Simulation summary

At the a mean-field microkinetic model on RPBE//rev-vdW-DF2 (worse than guessing on published processes) level, thermal ALD of RuAl on Al-terminated RuAl(100) from Ru(acac)3, then Al(N(CH3)2)3, then H2 (doses: 10 Pa for 2 s then 100 Pa for 10 s then 100 Pa for 10 s, with 5 s purges, acac: acetylacetonate) (remark: this model missed its lab check; the model has no sink for the precursor's carbon, so any that stays limits growth; saturation is unsure, as dense layers rebuild the surface; no growth of RuAl, with solid C favoured; that may be false, as this functional puts deposition too far uphill; not yet steady) shows a net areal density of Al atoms added per cycle at 100 °C of 0.0063 atoms/nm² and a net areal density of Ru atoms added per cycle at 100 °C of 0.0064 atoms/nm².